PET-OMAD-S (machine-learned potential) gives a sheet of Bi4Sb2Se9 (remark: doubtful: the cell and its end members may not have kept one structure) a mixing enthalpy ΔH_mix with respect to Sb2Se3 and Bi2Se3 in the same 2D structure of -3.701 meV/atom.